DFT results

lone Au ad-atom on Cu(111) by transition-state theory on r2SCAN+rVV10 (remark: this method missed its lab check on barriers; only a scale, as the barrier is under 3 kT) -> hopping rate per path in the easiest direction at 25 °C 1e+11 s⁻¹, hopping rate per path in the easiest direction at 100 °C 1.6e+11 s⁻¹, hopping rate per path in the easiest direction at 250 °C 2.9e+11 s⁻¹, hopping rate per path in the easiest direction at 400 °C 3.9e+11 s⁻¹